Computed values

RPBE//r2SCAN+rVV10 gives the reaction H* + H* → H2(g) (recombinative desorption) at two bonded surface atoms (Ga-H and As-H) on otherwise clean GaAs(110) under +3.0% in-plane strain (surface cell area 1.44 nm²) (remark: not checked against measurements) a ΔE to the non-interacting products (reaction energy) of -0.12 eV, a reaction energy to the adsorbed products, before desorption of -0.07 eV and a desorption energy of the gas-phase product of -0.05 eV.